DFT results

According to HSE06, a (10-10)-oriented surface of zirconium nickel phosphide Zr2NiP2 (P6_3/mmc, No. 194) (13.0 Å thick) has a vacuum work function of 3.75 eV.
According to HISS+SOC, the intermetallic IrPt (100) surface (P4/nmm, No. 129) (9.6 Å thick) (remark: doubtful: it includes the strain energy of another functional's geometry) has a surface energy per unit area of 2.76 J/m2.
At the HSEsol level, W incorporated on the Mo sublattice (W_Mo) in MoVSe2Te2 (P3m1, No. 156) (substituted fraction x = 1/4) shows a net spin magnetisation per cell of 4 μB and a maximum spin magnetic moment on a single atom of 1.289 μB.
At the EAM (force field) level, intermetallic Ti6CoCu5 (C2/m, No. 12) (remark: without LO-TO splitting) shows a highest phonon wavenumber at q = 0 (without LO–TO splitting) of 293 1/cm.
At the HISS level, Te incorporated on the I sublattice (Te_I) in a sheet of cadmium iodide (substituted fraction x = 1/24) shows an E_vac − E_VBM of 6.97 eV.
At the vdW-DF level, intermetallic ZrTi2V6Mn3 (Immm, No. 71) shows an average volume per atom of 14.4 Å³ per atom.
At the PBEsol level, a (010)-oriented surface of strontium scandium copper telluride SrScCuTe3 (P2_1/m, No. 11) (8.4 Å thick) shows an electron affinity χ of 3.60 eV.
According to PBEsol, Ca incorporated on the Mg sublattice (Ca_Mg) (11-fold site) in intermetallic Mg4Ag2Cu (R-3m, No. 166) (substituted fraction x = 1/16) has a DOS within ~0.4 eV of EF of 0.345 states/eV per atom.
According to r2SCAN, neutral interstitial Sn (Sn_i) in barium magnesium tin germanide Ba2Mg4Sn3Ge (P-4m2, No. 115) (30-atom supercell, referenced to the pure elements) (remark: doubtful) has a defect formation enthalpy ΔHf of 1.82 eV.
According to rVV10, Cd substituting for Ti in 1T-TiSe2 (P-3m1) (1 in 9) has a substitution energy of 3.48 eV.
At the SG4 level, a neutral Y-on-Sn antisite defect (Y_Sn) (site 2 of 2) in intermetallic Y8InSn5 (I-4, No. 82) (cell size N_atoms = 28) shows a DOS within ~0.4 eV of EF of 0.804 states/eV per atom.
At the PBEsol level, intermetallic Ba3Pt4Sn4 (I-43m, No. 217) shows a DOS within ~0.4 eV of EF of 0.617 states/eV per atom, an arithmetic mean of the Voigt and Reuss shear moduli of 12.51 GPa, a VRH-averaged elastic modulus E of 35.60 GPa, a C11 of 114.0 GPa, a C12 of 57.69 GPa and a C44 of 6.76 GPa.
According to HSE06, a neutral Zr-on-Ga antisite in Zr4GaSnN2 (P-6m2) (32-atom cell) has a DOS within ~0.4 eV of EF of 0.372 states/eV per atom.
According to HSE06, NaAgZnSnS4 (I-4, No. 82) has an electron effective mass m* of 0.24 m₀.
According to r²SCAN+D3(BJ), the (110) surface of Li2CaBr4 (C2/m) (4.0 Å film) has an E_vac − E_VBM of 7.26 eV.
At the OFR2 level, Cu substituting for Ni (site 1 of 3) in TaNi7 (P-6m2) (1 in 21) (remark: doubtful: it includes the strain energy of another functional's geometry) shows a substitution energy of -0.04 eV.
According to HSEsol, a neutral Co-on-Mg antisite defect (Co_Mg) in magnesium cobalt gallium carbide MgCo6GaC2 (Fm-3m, No. 225) (cell size N_atoms = 40) (remark: doubtful) has a net spin magnetisation per cell of 33.65 μB.
According to r2SCAN, a neutral missing As atom (v_As) (site 2 of 2) in Y4BiAs2Se (P2/m, No. 10) (cell size N_atoms = 32) has a DOS within ~0.4 eV of EF of 0.311 states/eV per atom.
At the HSE06 level, a neutral missing Cu atom (v_Cu) (site 2 of 5) in intermetallic AuCu7Sn8 (P2/m, No. 10) (cell size N_atoms = 32) shows a DOS within ~0.4 eV of EF of 0.287 states/eV per atom.
According to LDA, Pd incorporated on the Mo sublattice (Pd_Mo) (6-fold site) in molybdenum boride Mo3B2 (P4/mbm, No. 127) (substituted fraction x = 1/18) has a DOS within ~0.4 eV of EF of 0.510 states/eV per atom.
At the LDA level, the barium strontium bismuth sulfide Ba2Sr2Bi2S (I4/mmm, No. 139) shows an average volume per atom of 37.6 Å³ per atom.
At the PET-OMat-S (machine-learned potential) level, CoPdAu2Ni3 (Imm2) shows an average volume per atom of 13.6 Å³ per atom.
According to r²SCAN+SOC, Sr incorporated on the Y sublattice (Sr_Y) in intermetallic LaYAgZn (P4mm, No. 99) (substituted fraction x = 1/8) has a DOS within ~0.4 eV of EF of 0.833 states/eV per atom.
According to WC, Ga2Se2Te (I4_1md, No. 109) has an enthalpy of formation of -0.47 eV per atom.
According to PBEsol, vanadium incorporated on the W sublattice in intermetallic TaWMo3 (I4mm, No. 107) (substituted fraction x = 1/5) has a DOS within ~0.4 eV of EF of 0.447 states/eV per atom.
According to r²SCAN+rVV10, a neutral O vacancy (next to 2 Mn and 1 Pd) in MnPdO4 (C2/m) (36-atom cell) (remark: not the ground state) has a mean outward relaxation of the nearest neighbours around the defect of 0.024 Å and a maximum host-atom displacement of 0.117 Å.
At the HSE06 level, the hafnium nickel arsenide HfNi2As2 (P-3m1, No. 164) shows a DOS within ~0.4 eV of EF of 0.385 states/eV per atom.
At the PBEsol level, Sc substituting for Ti in TiAuAl (F-43m) (1 in 8) shows a substitution energy of -0.30 eV.
According to HSE06, the intermetallic RuIrCo3 (010) surface (Imm2, No. 44) (5.3 Å thick) has a net magnetic moment μ of 1.78 μ_B/atom.
At the r2SCAN level, Se substituting for P (5-fold site) in Rb3KZnP2 (R3m) (12.5% Se) shows a unit-cell parameter a of 5.916 Å, a c-axis length of 26.62 Å, an average distance from the impurity site to its closest neighbour of 2.322 Å and a change in average atomic volume of 2.748 %.
At the r2SCAN level, Zr3B4 (Immm) shows a unit-cell parameter a of 3.212 Å, a unit cell dimension b of 3.553 Å and a c-axis length of 14.89 Å.
At the r2SCAN level, the intermetallic YNiZn3 (001) surface (P2_1/m, No. 11) (13.0 Å thick) shows a surface energy per unit area of 1.26 J/m2.